Computed values

HSE03+SOC predicts that the (010) surface of Ag3SeF2 in Immm (7.7 Å film) has a computed electronic band gap of 0.00 eV.
r2SCAN+SOC predicts that Sn substituting for Mg (next to 2 Ag, 1 Au, 5 La and 4 Mg) in Mg4La2AuAg in Amm2 (1 in 16) (remark: doubtful: it includes the strain energy of another functional's geometry) has a ΔE_sub of -0.65 eV.
DFT-LDA predicts that the (110) surface of FeCo3Ge in Cmcm (7.6 Å film) has an electronic DOS in a window of about ±0.2 eV centered on the Fermi energy of 1.079 states/eV per atom, a near-EF spin polarization of -51.03 % and a maximum site-projected spin moment of 2.895 μB.
HSE gives neutral v(Sc) (site 1 of 2) in ordered YSc0.75In0.25N2 in P2/m, no. 10 (32-atom supercell) a computed max. energy gap near EF of 0.797 eV, a computed electronic gap between occupied and empty levels of 0.000 eV, a total spin moment per cell of 3 μB and a maximum site-projected spin moment of 0.426 μB.